barium zirconium oxide Ba2Zr7O16 [No. 148] by r²SCAN => crystal density 5.89 g/cm^3, E_hull (compound itself excluded from the hull) 34 meV per atom, cohesive energy of the solid 7.22 eV per atom
Ca-Cu-Sn compound CaCu4Sn [No. 216] by r²SCAN => crystal density 7.39 g/cm^3, E_hull (compound itself excluded from the hull) 46 meV per atom, cohesive energy of the solid 3.69 eV per atom, density of states at the Fermi level 0.03 per eV per atom
cobalt manganese nitride CoMnN2 [No. 160] by r²SCAN => crystal density 5.75 g/cm^3, E_hull (compound itself excluded from the hull) 103 meV per atom, cohesive energy of the solid 4.58 eV per atom, density of states at the Fermi level 0.31 per eV per atom
Si2Se [No. 63] by rev-vdW-DF2 => crystal density 3.27 g/cm^3, E_hull (compound itself excluded from the hull) 44 meV per atom
neodymium iron germanide NdFe2Ge2 [No. 139] by r²SCAN => crystal density 7.59 g/cm^3, E_hull (compound itself excluded from the hull) 6 meV per atom, density of states at the Fermi level 0.42 per eV per atom
ZnMnCr4S8 [F-43m] by r²SCAN => crystal density 3.83 g/cm^3, cohesive energy of the solid 4.11 eV per atom
calcium bismuth fluoride Ca2BiF [No. 14] by r2SCAN+rVV10 => crystal density 4.94 g/cm^3, E_hull (compound itself excluded from the hull) 17 meV per atom, cohesive energy of the solid 4.23 eV per atom
NbTe4Br [No. 15] by r2SCAN+rVV10 => crystal density 6.14 g/cm^3, E_hull (compound itself excluded from the hull) 18 meV per atom, cohesive energy of the solid 3.46 eV per atom
BWO [No. 64] by r2SCAN+U => crystal density 9.55 g/cm^3, E_hull (compound itself excluded from the hull) 26 meV per atom [experiment: Bi2WO6 (Pca21): density 9.5 g/cm³]
Sr2MgWO6 [Fm-3m] by r²SCAN => crystal density 6.43 g/cm^3, cohesive energy of the solid 6.04 eV per atom
ScNi5P2 [Immm] by r²SCAN => crystal density 6.85 g/cm^3, E_hull (compound itself excluded from the hull) 38 meV per atom, cohesive energy of the solid 4.97 eV per atom, density of states at the Fermi level 0.65 per eV per atom
alpha-GeTe [R3m] by r²SCAN => crystal density 5.94 g/cm^3, E_hull (compound itself excluded from the hull) 36 meV per atom, cohesive energy of the solid 3.10 eV per atom [experiment: density 6.19 g/cm³ (rhombohedral), cohesive energy 589 kJ/mol (heats of formation)]
CuScSeS [No. 156] by r²SCAN => crystal density 4.63 g/cm^3, E_hull (compound itself excluded from the hull) 15 meV per atom, cohesive energy of the solid 4.72 eV per atom
strontium silver oxide Sr2Ag2O5 [No. 33] by r2SCAN+U+rVV10 => crystal density 5.62 g/cm^3, E_hull (compound itself excluded from the hull) 46 meV per atom
Ru-Be compound RuBe2 [No. 227] by r²SCAN => crystal density 6.94 g/cm^3, cohesive energy of the solid 4.99 eV per atom, density of states at the Fermi level 0.376 per eV per atom
magnesium nickel arsenide Mg6Ni16As7 [No. 225] by r²SCAN => crystal density 7.16 g/cm^3, E_hull (compound itself excluded from the hull) 8 meV per atom, cohesive energy of the solid 3.96 eV per atom, density of states at the Fermi level 0.42 per eV per atom
MgSiAsP [No. 24] by r²SCAN => crystal density 2.98 g/cm^3, E_hull (compound itself excluded from the hull) 4 meV per atom, cohesive energy of the solid 3.63 eV per atom
sodium zinc gallium selenide NaZn2GaSe4 [No. 121] by r2SCAN+rVV10 => crystal density 4.61 g/cm^3, E_hull (compound itself excluded from the hull) 54 meV per atom, cohesive energy of the solid 3.16 eV per atom
vanadium aluminum germanide V6AlGe [No. 200] by r²SCAN => crystal density 6.24 g/cm^3, E_hull (compound itself excluded from the hull) 53 meV per atom, cohesive energy of the solid 4.72 eV per atom, density of states at the Fermi level 1.09 per eV per atom
Ga4SnSb2Te [No. 121] by r2SCAN+rVV10 => crystal density 5.51 g/cm^3, E_hull (compound itself excluded from the hull) 21 meV per atom, cohesive energy of the solid 3.15 eV per atom
cesium vanadium nitride CsVN2 [No. 227] by r²SCAN => crystal density 4.89 g/cm^3, E_hull (compound itself excluded from the hull) -198 meV per atom, cohesive energy of the solid 4.69 eV per atom
Mg3HfCu8 [P3m1] by r²SCAN => crystal density 7.51 g/cm^3, E_hull (compound itself excluded from the hull) 4 meV per atom, cohesive energy of the solid 3.70 eV per atom, density of states at the Fermi level 0.50 per eV per atom
Ag3PTe4 [No. 31] by r2SCAN+rVV10 => crystal density 6.05 g/cm^3, E_hull (compound itself excluded from the hull) 83 meV per atom, cohesive energy of the solid 2.85 eV per atom
Th-Mn-Co compound ThMnCo4 [No. 187] by r²SCAN => crystal density 9.83 g/cm^3, E_hull (compound itself excluded from the hull) 47 meV per atom, cohesive energy of the solid 4.77 eV per atom, density of states at the Fermi level 0.78 per eV per atom
rubidium aluminate [No. 227] by r²SCAN => crystal density 3.71 g/cm^3, E_hull (compound itself excluded from the hull) 22 meV per atom, cohesive energy of the solid 5.27 eV per atom
Ba3Sb2O6 [No. 2] by r²SCAN => crystal density 5.57 g/cm^3, E_hull (compound itself excluded from the hull) -35 meV per atom, cohesive energy of the solid 4.97 eV per atom
gallium zirconium nitride GaZrN2 [No. 123] by r²SCAN => crystal density 6.87 g/cm^3, E_hull (compound itself excluded from the hull) 432 meV per atom, cohesive energy of the solid 5.40 eV per atom, density of states at the Fermi level 0.24 per eV per atom
potassium gadolinium sulfide KGdS2 [No. 166] by r²SCAN => crystal density 4.08 g/cm^3, E_hull (compound itself excluded from the hull) -201 meV per atom, cohesive energy of the solid 4.84 eV per atom
barium nickel arsenide BaNi8As4 [No. 87] by r²SCAN => crystal density 7.83 g/cm^3, E_hull (compound itself excluded from the hull) 18 meV per atom, cohesive energy of the solid 4.36 eV per atom, density of states at the Fermi level 0.63 per eV per atom
lanthanum nickel phosphide La2Ni3P4 [No. 115] by r²SCAN => crystal density 6.40 g/cm^3, E_hull (compound itself excluded from the hull) 21 meV per atom, cohesive energy of the solid 5.02 eV per atom, density of states at the Fermi level 0.39 per eV per atom
copper aluminum chromium sulfide CuAlCr4S8 [No. 216] by r²SCAN => crystal density 3.76 g/cm^3, E_hull (compound itself excluded from the hull) -35 meV per atom, cohesive energy of the solid 4.29 eV per atom
bismuth iron oxide Bi5Fe2O12 [No. 12] by r²SCAN => crystal density 8.61 g/cm^3, E_hull (compound itself excluded from the hull) 43 meV per atom, cohesive energy of the solid 4.15 eV per atom, density of states at the Fermi level 0.20 per eV per atom